Ti3VMn2C (space group Fd-3m) was studied in GGA-PBEsol, where its atomic volume equals 12 A^3/atom. C2La2Rh3 (space group P63/mmc, no. 194) was studied in r²SCAN, where its atomic volume equals 16 A^3/atom. Within r²SCAN+rVV10, ordered Bi2Te0.5S2.5 (space group P21/c, no. 14) is found to have an atomic volume of 28 A^3/atom. ScTe3Y (space group Fdd2, no. 43) was studied in r²SCAN+rVV10, where its atomic volume equals 32 A^3/atom.